Simulation summary

Ir3PtGe4 (Pm), neutral Ir vacancy (site 1 of 3), 32-atom cell by DFT (PBEsol) → density of states within about 0.4 eV of the Fermi level 0.328 states/eV per atom
CN4NbZr4 (R-3m), neutral V_Zr (next to 6 N), 30-atom cell by optPBE-vdW → density of states within about 0.4 eV of the Fermi level 0.270 states/eV per atom
Ru5Pt7 (Cm), neutral Pt vacancy (site 4 of 7), 36-atom cell by HSE12 → density of states within about 0.4 eV of the Fermi level 0.639 states/eV per atom
Ag5In (R3m), Mg_In, 1 in 4 by DFT (PBEsol) (remark: doubtful) → density of states within about 0.4 eV of the Fermi level 0.266 states/eV per atom
IrRh2Ti3 (P4/mmm), Mn_Ti (next to 4 Ir, 4 Rh and 4 Ti), 1 in 12 by DFT (PBEsol) → density of states within about 0.4 eV of the Fermi level 0.956 states/eV per atom, spin polarisation near the Fermi level -4.47 %, net spin moment of the cell 3.901 μB, largest spin moment on one atom 3.543 μB
Mg5Si3 (I4/mcm), Zn_Mg (5-fold site), 1 in 40 by DFT (PBEsol) (remark: doubtful: the cells may differ in a second way, such as a distortion that only some of them made, so their differences needn't come from the stated change) → density of states within about 0.4 eV of the Fermi level 0.343 states/eV per atom
Co6IrTi (P4/mmm), Ni_Ir, 1 in 4 by DFT (r2SCAN) (remark: doubtful) → density of states within about 0.4 eV of the Fermi level 0.845 states/eV per atom, spin polarisation near the Fermi level -62.06 %, net spin moment of the cell 38.97 μB, largest spin moment on one atom 1.872 μB
SbAs (antimony arsenide) (Imm2) by DFT-LDA (remark: doubtful) → density of states within about 0.4 eV of the Fermi level 0.151 states/eV per atom
AgCu4Ti3 (Pmm2), Au_Ag, 1 in 4 by DFT-LDA → density of states within about 0.4 eV of the Fermi level 0.838 states/eV per atom
Ni8ZnSi2 (Immm) by r2SCAN+rVV10 → density of states within about 0.4 eV of the Fermi level 0.770 states/eV per atom
ordered Zr6Al0.5Ga0.5O (R-3) by DFT-LDA → density of states within about 0.4 eV of the Fermi level 0.934 states/eV per atom
indium(III) antimonide-IV (Cmcm), Ni_In (site 1 of 2), 1 in 12 by DFT (PBEsol) (remark: doubtful: the cells may differ in a second way, such as a distortion that only some of them made, so their differences needn't come from the stated change) → density of states within about 0.4 eV of the Fermi level 0.424 states/eV per atom
Ru3IrCo3 (P3m1) by DFT (PBEsol) → density of states within about 0.4 eV of the Fermi level 1.070 states/eV per atom, spin polarisation near the Fermi level -10.11 %, largest spin moment on one atom 1.729 μB
PdPt11Te6 (Cm), middle pair by DFT (r2SCAN) → density of states within about 0.4 eV of the Fermi level 0.433 states/eV per atom
GaIn2Zr (P4/mmm) by hybrid DFT (HSE06) → density of states within about 0.4 eV of the Fermi level 0.349 states/eV per atom
CHf2Mg (R3m), Cl_C, 1 in 7 by hybrid DFT (HSE06) → density of states within about 0.4 eV of the Fermi level 0.410 states/eV per atom
CrFeNi6 (P4/mmm), neutral Ni-on-Fe antisite, 32-atom cell by DFT (r2SCAN) → density of states within about 0.4 eV of the Fermi level 0.973 states/eV per atom, spin polarisation near the Fermi level -0.73 %, net spin moment of the cell 35.27 μB, largest spin moment on one atom 3.207 μB
Mo2Te8TiW (P1) by hybrid DFT (HSE06) → density of states within about 0.4 eV of the Fermi level 0.331 states/eV per atom
CuGa2Te4 (P-42m), I_Te, 1 in 16 by DFT (PBEsol) → density of states within about 0.4 eV of the Fermi level 0.417 states/eV per atom
AsPdY (P4/nmm) by TASK → density of states within about 0.4 eV of the Fermi level 0.066 states/eV per atom
Zr6CoSi2 (P31m), neutral Si vacancy, 27-atom cell by DFT (PBEsol) → density of states within about 0.4 eV of the Fermi level 1.068 states/eV per atom
Sc3AsS2 (P-3m1), Si substituting for As, 1 in 4 by hybrid DFT (HSE06) → density of states within about 0.4 eV of the Fermi level 0.331 states/eV per atom
ordered Ge0.75Si0.25C (Pm), neutral V_C (site 1 of 4), 32-atom cell by DFT (r2SCAN) → density of states within about 0.4 eV of the Fermi level 0.260 states/eV per atom
C7Hf2Ta2V3 (R3m), Ti_V (site 3 of 3), 11.1% Ti by r2SCAN+SOC → density of states within about 0.4 eV of the Fermi level 0.354 states/eV per atom